Calculated properties

A pair of substitutional aluminum (replacing ruthenium) and interstitial hydrogen atoms in Ru [P6_3/mmc] (96-site supercell, 3.54 Å apart, sharing 2 host neighbours, H beside 6 Ru) was studied in PBEsol on rescaled r²SCAN geometries (remark: not checked against measurements), where its binding energy (positive for attraction) equals 0.018 eV.

bilayer α-In2Se3 (tetrahedral sides facing away from each other) sliding from AbBcA BaCcB to AbBcA CbAaC stacking (at +2% biaxial strain, sites lettered from the bottom, anions in capitals) was studied in HSE06-D3(BJ) on r²SCAN+rVV10 geometries (remark: not checked against measurements), where its change in the electrostatic potential jump, upper minus lower vacuum equals -21.1 mV and its 2D switchable OOP polarization (half the absolute change in dipole moment per area) equals 0.094 pC/m.

Within ωB97M-V//ωB97X-D3(BJ), gaseous Co(CO)2(NO)(NH3) (name: amminedicarbonyl(nitrosyl)cobalt) (remark: not checked against measurements; spin-contaminated) is found to have an IP_vert of 7.20 eV and an adiabatic ionisation potential (AIP) of 6.61 eV.

Within DLPNO-CCSD(T)/CBS//B3LYP-D4 plus ωB97M-V/SMD solvation, the aq. reaction producing H2O + Si(OH)2(GeH3)(SiH3) from H2O2 + SiH(OH)(GeH3)(SiH3) (undissociated molecules at 1 mol/L in pure water, no explicit solvent) (remark: checked against only a few measurements) is found to have a ΔG at 25 °C of -444.0 kJ/mol.